Simulation summary

* ordered MgS0.2Te0.8 (Imm2): HSE06 (remark: doubtful: it includes the strain energy of another functional's geometry) ΔEf -1.1 eV atom⁻¹
* ZnSr4 (I4/m): r2SCAN+SOC (remark: doubtful: it includes the strain energy of another functional's geometry) ΔEf -0.1 eV atom⁻¹
* TiSHI (R3m): r2SCAN+D3(BJ) ΔEf -1.0 eV atom⁻¹
* OsNaCsO4 (I-4): r2SCAN ΔEf -1.5 eV atom⁻¹
* InMg4AgLa (P4/mmm): r2SCAN ΔEf -0.2 eV atom⁻¹
* AuAgNa2F4 (Pm): optB86b-vdW (remark: doubtful: it includes the strain energy of another functional's geometry) ΔEf -1.8 eV atom⁻¹
* Ca5SeS3Te (Cm): r2SCAN ΔEf -2.3 eV atom⁻¹
* Ag2IrTi (P4/mmm): r2SCAN ΔEf -0.1 eV atom⁻¹
* C2Si3 (C2/m): optPBE-vdW (remark: doubtful: it includes the strain energy of another functional's geometry) ΔEf 0.3 eV atom⁻¹
* Co4MnY (F-43m): PBEsol ΔEf 0.0 eV atom⁻¹
* In2Ti6P (P-62m): r2SCAN ΔEf -0.5 eV atom⁻¹
* AlYO2S (P4mm): RPA@r2SCAN ΔEf -3.2 eV atom⁻¹
* AgLaSb (P6_3/mmc): r2SCAN ΔEf -0.9 eV atom⁻¹
* MnSrCs2I5Br (I4mm): PBEsol ΔEf -1.5 eV atom⁻¹
* Ba4PTe2I (I4/mmm): PBEsol ΔEf -1.6 eV atom⁻¹
* SnNb2Zr2Ge (Cmcm): rVV10 (remark: doubtful: it includes the strain energy of another functional's geometry) ΔEf -0.4 eV atom⁻¹